DFT results

CsLiHfTe₃ (#63) | r2SCAN+rVV10 | volume per atom 32.5 Å^3/atom
SrW2O6 (C2/m) | r2SCAN+U | formation energy -2.47 eV per atom
RaAcS₂ (#166), (101̄4) slab | r²SCAN | γ_surf 0.50 J m-2
SrLa₆ThZr₆N₁₄ (#148) | r²SCAN | total magnetic moment per atom 0.00 μB/atom